clean Si(001) 2×1, reaction SiCl4(g) → SiCl3* + Cl* (dissociative adsorption; the two halves go to the two atoms of one dimer) at whichever two nearby dimer atoms give the lowest path (bare Si and bare Si), A = 2.36 nm² per surface cell; r²SCAN+rVV10; R(Si-Si) in the transition-state geometry, new bond 3.18 Å; d(Cl–Si) at the TS (bond formed) 2.42 Å; d(Si–Cl) at the TS (bond cleaved) 2.15 Å; lower bound on ν‡ (imaginary mode, absolute value) 114 cm^-1
otherwise H-covered Si(001)-2×1, reaction Si2H6(g) → SiH3* + SiH3* (dissociative adsorption; SiH3 goes to the Si atom and SiH3 to the Ge atom) at the two atoms of one dimer (bare Si and bare Ge), 2.36 nm² cell; r²SCAN+rVV10; R(Si-Si) in the transition-state geometry, new bond 3.29 Å; d(Si–Ge) at the TS (bond formed) 2.73 Å; R(Si-Si) in the transition-state geometry, bond broken 2.53 Å; lower bound on ν‡ (imaginary mode, absolute value) 109 cm^-1